Computed values

We ran DFT (r2SCAN) on tetragonal TlCuO (I-4m2, No. 119) and found that its r2SCAN high-frequency relative permittivity is 9.22. When triclinic AlVO4 (P-1, No. 2) is calculated with DFT (r2SCAN), the r2SCAN high-frequency relative permittivity is 3.61.